First-principles data

MACE-MPA-0 (machine-learned potential) predicts that CsAcSSe (R3m, no. 160) has an isotropic shear modulus μ (Hill approximation) of 7.89 GPa, an isotropic Young's modulus in the Voigt–Reuss–Hill (VRH) scheme of 21.42 GPa, a c11 of 47.50 GPa, a c12 of 19.77 GPa, a c13 of 10.52 GPa and a c33 of 49.79 GPa.
HSE gives Zn substituting for Si in Sc₅Si₂Bi (Fmmm, no. 69) (1 in 8) a substitutional energy of 1.20 eV.
r2SCAN+D3(BJ) gives HfSnSe₄ (P-1, no. 2) a volume per atom of 26.3 Å3/atom.
r²SCAN predicts that Co substituting for Ge in Zr₃GeO₈ (I-42m, no. 121) (1 in 4) has a M_tot per cell of 5 μ_B and a largest local spin magnetic moment μ_spin of 3.154 μ_B.